Calculated properties

Q: What does B2GP-PLYP-D3(BJ)//ωB97X-D3(BJ) give for the gas-phase ion-pair formation e⁻ + Ni(C2Me2)(CO)3 → Ni(CO)3⁻ + MeC≡CMe⁺ + e⁻ (C2Me2: 2-butyne) (remark: not checked against measurements; the double hybrid and the other functionals disagree; spin-contaminated)?
A: The thermochemical threshold at 0 K is 9.51 eV.

Task: estimate the PBE0-D3(BJ)//ωB97X-D3(BJ) result for the gas-phase dissociative ionization e⁻ + Zn(NHMe) → Zn + NHMe⁺ (rearranged) + 2 e⁻ (remark: not checked against measurements).
Answer: thermochemical threshold at 0 K 6.75 eV